Simulation summary

| compound | space group | functional | result |
|---|---|---|---|
| monoclinic K3 Se6 Tl1 U2 | C2/m, monoclinic | r2SCAN+rVV10 | effective mass of holes in the b direction 1.5 m0; mh* (18° from c*) 33 m0 |
| monoclinic Po1 Se4 Tl4 | C2/m, monoclinic | r2SCAN+rVV10 | effective mass of holes at an angle of 2° to [10−1] 0.29 m0; effective mass of holes in the b direction 0.31 m0; effective mass of holes at an angle of 15° to [101] 0.58 m0 |
| rhombohedral Cd2 Np1 O6 Pb1 | R3, rhombohedral | DFT (r2SCAN) | valence-band hole effective mass within the ab plane 7.2 m0; c-axis hole mass mh,c 3.7 m0 |
| TlPO3 | P-421c | DFT (r2SCAN) | valence-band hole effective mass within the ab plane 1.2 m0; c-axis hole mass mh,c 3.7 m0 |
| monoclinic Cu2 Mg1 Se2 | P2₁, monoclinic | DFT (r2SCAN) | effective mass of holes in the b direction 0.25 m0; hole effective mass along a 13 m0 |
| BiScTe3 | R3m | r2SCAN+rVV10 | valence-band hole effective mass within the ab plane 0.60 m0; c-axis hole mass mh,c 0.36 m0 |
| monoclinic C₈H₇CuF₃N₄O₄S | Cc, monoclinic | r2SCAN+rVV10 | effective mass of holes in the b direction 23 m0; mh at 9° to the (100) plane normal 30 m0; hole eff. mass (9° from c) 38 m0 |
| orthorhombic C₆HF₃N₄ | P2₁2₁2₁, orthorhombic | r2SCAN+rVV10 | hole effective mass along a 1.4 m0; c-axis hole mass mh,c 26 m0; effective mass of holes in the b direction 44 m0 |
| orthorhombic Ca1 Cl5 Cu1 Rb2 | Cmc2₁, orthorhombic | r2SCAN+rVV10 | hole effective mass along a 1.4 m0; c-axis hole mass mh,c 6.4 m0 |
| NaTlIn2Cl4 | P2/m | r2SCAN+rVV10 | effective mass of holes at an angle of 16° to [101] 0.33 m0; effective mass of holes at an angle of 16° to [10−1] 0.42 m0; effective mass of holes in the b direction 0.47 m0 |
| Pb2UTeO8 | P21/c | DFT (r2SCAN) | effective mass of holes at an angle of 5° to [10−1] 0.95 m0; effective mass of holes at an angle of 13° to [101] 2.2 m0; effective mass of holes in the b direction 2.4 m0 |
| trigonal Mg1 O9 Sr3 V2 | P-3m1, trigonal | DFT (r2SCAN) | valence-band hole effective mass within the ab plane 1.9 m0; c-axis hole mass mh,c 2.5 m0 |